1. Al$_{4}$GeO$_{8}$ [C2/m]: Boltzmann equation in r²SCAN share of the lattice thermal conductivity that is tunnelling between modes at 300 K by the Boltzmann equation in r2SCAN 1.81 %, ratio of the best direction's lattice thermal conductivity to the worst's at 300 K by the Boltzmann equation in r2SCAN 2.54, lattice thermal conductivity in its worst direction at 300 K by the Boltzmann equation in r2SCAN 16.27 W/(m K), mean width of the phonons, as a share of their frequency, at 300 K by the Boltzmann equation in r2SCAN 0.83 %, mean lattice thermal conductivity at 300 K by the Boltzmann equation in r2SCAN 26.93 W/(m K), mean lattice thermal conductivity in r2SCAN at 300 K in grains of 20 nm 9.46 W/(m K)
2. Ac$_{2}$GeO$_{5}$ [Pnma]: Boltzmann equation in r²SCAN share of the lattice thermal conductivity that is tunnelling between modes at 300 K by the Boltzmann equation in r2SCAN 42.25 %, ratio of the lattice thermal conductivity in r2SCAN at 300 K in the best direction to that in the worst 1.58, lattice thermal conductivity in r2SCAN at 300 K in the worst direction 1.10 W/(m K), mean width of the phonons, as a share of their frequency, in r2SCAN at 300 K 6.3 %, mean lattice thermal conductivity at 300 K by the Boltzmann equation in r2SCAN 1.34 W/(m K)
3. CaGaGeH [P3m1]: Boltzmann equation in r²SCAN+rVV10 share of the lattice thermal conductivity that is tunnelling between modes at 300 K by the Boltzmann equation in r2SCAN 1.52 %, ratio of the best direction's lattice thermal conductivity to the worst's at 300 K by the Boltzmann equation in r2SCAN 1.60, lattice thermal conductivity in its worst direction at 300 K by the Boltzmann equation in r2SCAN 4.32 W/(m K), mean width of the phonons, as a share of their frequency, at 300 K by the Boltzmann equation in r2SCAN 1.28 %, mean lattice thermal conductivity at 300 K by the Boltzmann equation in r2SCAN 6.04 W/(m K), mean lattice thermal conductivity in r2SCAN with dispersion forces at 300 K in grains of 20 nm 2.88 W/(m K)
4. NaInO2 [R-3m]: Boltzmann equation in r²SCAN share of the lattice thermal conductivity that is tunnelling between modes at 300 K by the Boltzmann equation in r2SCAN 1.76 %, ratio of the best direction's lattice thermal conductivity to the worst's at 300 K by the Boltzmann equation in r2SCAN 2.63, lattice thermal conductivity in its worst direction at 300 K by the Boltzmann equation in r2SCAN 5.37 W/(m K), mean width of the phonons, as a share of their frequency, at 300 K by the Boltzmann equation in r2SCAN 2.36 %, mean lattice thermal conductivity at 300 K by the Boltzmann equation in r2SCAN 11.20 W/(m K)
5. ordered MgSe$_{0.75}$S$_{0.25}$ [R3m]: Boltzmann equation in r²SCAN share of the lattice thermal conductivity that is tunnelling between modes at 300 K by the Boltzmann equation in r2SCAN 0.97 %, ratio of the best direction's lattice thermal conductivity to the worst's at 300 K by the Boltzmann equation in r2SCAN 1.47, lattice thermal conductivity in its worst direction at 300 K by the Boltzmann equation in r2SCAN 12.90 W/(m K), mean width of the phonons, as a share of their frequency, at 300 K by the Boltzmann equation in r2SCAN 0.72 %, mean lattice thermal conductivity at 300 K by the Boltzmann equation in r2SCAN 16.95 W/(m K)
6. Y$_{4}$Te$_{2}$SeS$_{4}$ [C2/m]: Boltzmann equation in r²SCAN+rVV10 share of the lattice thermal conductivity that is tunnelling between modes at 300 K by the Boltzmann equation in r2SCAN 5.61 %, ratio of the best direction's lattice thermal conductivity to the worst's at 300 K by the Boltzmann equation in r2SCAN 1.22, lattice thermal conductivity in its worst direction at 300 K by the Boltzmann equation in r2SCAN 2.68 W/(m K), mean width of the phonons, as a share of their frequency, at 300 K by the Boltzmann equation in r2SCAN 1.64 %, mean lattice thermal conductivity in r2SCAN with dispersion forces at 300 K 2.97 W/(m K)
7. Sb2AsSe2 [C2/m]: Boltzmann equation in r²SCAN+D4 share of the lattice thermal conductivity that is tunnelling between modes at 300 K by the Boltzmann equation in r2SCAN 6.46 %, mean lattice thermal conductivity at 300 K by the Boltzmann equation in r2SCAN 1.79 W/(m K), mean width of the phonons, as a share of their frequency, in r2SCAN with dispersion forces at 300 K 3.6 %, lattice thermal conductivity in r2SCAN with dispersion forces at 300 K in the worst direction 0.72 W/(m K), ratio of the best direction's lattice thermal conductivity to the worst's at 300 K by the Boltzmann equation in r2SCAN 4.89
8. CuZn$_{2}$GaTe$_{4}$ [I$\bar{4}$2m]: Boltzmann equation in r²SCAN share of the lattice thermal conductivity that is tunnelling between modes at 300 K by the Boltzmann equation in r2SCAN 1.00 %, ratio of the best direction's lattice thermal conductivity to the worst's at 300 K by the Boltzmann equation in r2SCAN 1.01, lattice thermal conductivity in its worst direction at 300 K by the Boltzmann equation in r2SCAN 12.13 W/(m K), mean width of the phonons, as a share of their frequency, at 300 K by the Boltzmann equation in r2SCAN 1.00 %, mean lattice thermal conductivity in r2SCAN at 300 K 12.2 W/(m K)
9. MgGa$_{2}$SnN$_{4}$ [I$\bar{4}$2m]: Boltzmann equation in r²SCAN share of the lattice thermal conductivity that is tunnelling between modes at 300 K by the Boltzmann equation in r2SCAN 0.22 %, ratio of the best direction's lattice thermal conductivity to the worst's at 300 K by the Boltzmann equation in r2SCAN 1.03, lattice thermal conductivity in its worst direction at 300 K by the Boltzmann equation in r2SCAN 65.85 W/(m K), mean width of the phonons, as a share of their frequency, at 300 K by the Boltzmann equation in r2SCAN 0.41 %, mean lattice thermal conductivity in r2SCAN at 300 K 66.6 W/(m K)
10. HgZn$_{2}$Te$_{3}$ [Cc]: Boltzmann equation in r²SCAN share of the lattice thermal conductivity that is tunnelling between modes at 300 K by the Boltzmann equation in r2SCAN 5.82 %, ratio of the best direction's lattice thermal conductivity to the worst's at 300 K by the Boltzmann equation in r2SCAN 1.21, lattice thermal conductivity in its worst direction at 300 K by the Boltzmann equation in r2SCAN 1.56 W/(m K), mean width of the phonons, as a share of their frequency, at 300 K by the Boltzmann equation in r2SCAN 2.36 %, mean lattice thermal conductivity in r2SCAN at 300 K 1.7 W/(m K)
11. LaSbO$_{4}$ [Pbcn]: Boltzmann equation in r²SCAN share of the lattice thermal conductivity that is tunnelling between modes at 300 K by the Boltzmann equation in r2SCAN 10.58 %, ratio of the best direction's lattice thermal conductivity to the worst's at 300 K by the Boltzmann equation in r2SCAN 1.53, lattice thermal conductivity in its worst direction at 300 K by the Boltzmann equation in r2SCAN 2.23 W/(m K), mean width of the phonons, as a share of their frequency, at 300 K by the Boltzmann equation in r2SCAN 1.74 %, mean lattice thermal conductivity in r2SCAN at 300 K 2.81 W/(m K)
12. Ag$_{2}$ZnIn$_{2}$S$_{5}$ [Cm]: Boltzmann equation in r²SCAN share of the lattice thermal conductivity that is tunnelling between modes at 300 K by the Boltzmann equation in r2SCAN 8.12 %, ratio of the best direction's lattice thermal conductivity to the worst's at 300 K by the Boltzmann equation in r2SCAN 1.88, lattice thermal conductivity in its worst direction at 300 K by the Boltzmann equation in r2SCAN 1.03 W/(m K), mean width of the phonons, as a share of their frequency, at 300 K by the Boltzmann equation in r2SCAN 2.89 %, mean lattice thermal conductivity at 300 K by the Boltzmann equation in r2SCAN 1.43 W/(m K)
13. Al2BiAs [I-42d]: Boltzmann equation in r²SCAN+rVV10 share of the lattice thermal conductivity that is tunnelling between modes at 300 K by the Boltzmann equation in r2SCAN 0.52 %, ratio of the best direction's lattice thermal conductivity to the worst's at 300 K by the Boltzmann equation in r2SCAN 1.18, lattice thermal conductivity in its worst direction at 300 K by the Boltzmann equation in r2SCAN 17.25 W/(m K), mean width of the phonons, as a share of their frequency, at 300 K by the Boltzmann equation in r2SCAN 0.35 %, mean lattice thermal conductivity in r2SCAN with dispersion forces at 300 K 19.3 W/(m K)
14. ordered Mg$_{0.5}$Zn$_{0.5}$O [P3m1]: Boltzmann equation in r²SCAN share of the lattice thermal conductivity that is tunnelling between modes at 300 K by the Boltzmann equation in r2SCAN 0.00 %, ratio of the best direction's lattice thermal conductivity to the worst's at 300 K by the Boltzmann equation in r2SCAN 1.42, lattice thermal conductivity in its worst direction at 300 K by the Boltzmann equation in r2SCAN 36.14 W/(m K), mean width of the phonons, as a share of their frequency, at 300 K by the Boltzmann equation in r2SCAN 0.90 %, mean lattice thermal conductivity in r2SCAN at 300 K 46.3 W/(m K)
15. ordered Mg$_{0.5}$Cd$_{0.5}$Te$_{0.5}$S$_{0.5}$ [R3m]: Boltzmann equation in r²SCAN+rVV10 share of the lattice thermal conductivity that is tunnelling between modes at 300 K by the Boltzmann equation in r2SCAN 1.00 %, ratio of the best direction's lattice thermal conductivity to the worst's at 300 K by the Boltzmann equation in r2SCAN 1.50, lattice thermal conductivity in its worst direction at 300 K by the Boltzmann equation in r2SCAN 5.22 W/(m K), mean width of the phonons, as a share of their frequency, at 300 K by the Boltzmann equation in r2SCAN 1.40 %, mean lattice thermal conductivity in r2SCAN with dispersion forces at 300 K 6.97 W/(m K)
16. CrGeO$_{4}$ [I4$_{1}$md]: Boltzmann equation in r²SCAN share of the lattice thermal conductivity that is tunnelling between modes at 300 K by the Boltzmann equation in r2SCAN 2.31 %, mean width of the phonons, as a share of their frequency, at 300 K by the Boltzmann equation in r2SCAN 0.98 %